formula, symmetry, functional, ΔE_f [eV/atom]
CsCo₂ClF₅, "Cc, monoclinic", r²SCAN, -2.25